Calculated properties

[r²SCAN+rVV10] clean Cu(111), Cd atom (in CH3Cd; bonded to C, and to 3 Cu of the surface) of reacted CdMe2 (split into CH3Cd (on Cu) and CH3 (on Cu)), adsorbate coverage of 1.14 per nm² (remark: other products may be lower): cadmium–carbon bond length = 2.14 Å, minimum adsorbate–substrate bond length d(Cd–Cu) = 2.60 Å, max. Cd-Cu bond length (adsorbate-substrate) = 2.69 Å, vertical distance above the highest heavy atom of the adsorbate-free surface = 2.2 Å